First-principles data

With vdW-DF-C09, we obtain for a (110) slab of intermetallic Nb3IrPt2 in P4/mmm (4.0 Å film) (remark: doubtful: it includes the strain energy of another functional's geometry) a specific surface energy of 3.10 J m-2.
With HSE06 hybrid DFT, we obtain for a (11-20) slab of strontium palladium phosphide (SrPdP) in P-6m2 (6.1 Å film) (remark: doubtful: it includes the strain energy of another functional's geometry) a specific surface energy of 1.07 J m-2.
Calculations on the (100) surface of NaMg2InSe4 in I-42m (15.6 Å film) with GGA-PBEsol yield a specific surface energy of 0.59 J m-2.
Calculations on the (11-20) surface of SrPt2Si in P6222 (4.1 Å film) with GGA-PBEsol yield a specific surface energy of 1.31 J m-2.